First-principles data

Task: estimate the DFT (r2SCAN) result for migration of the gallium interstitial in cubic ruthenium monosilicide (RuSi) [Pm-3m, No. 221].
Answer: transition-state gallium magnetic moment 0 μB, relaxation volume at the saddle point 27.6 Å³, minimum Ga-Si distance at the transition state 2.13 Å and minimum Ga-Ru distance at the transition state 2.31 Å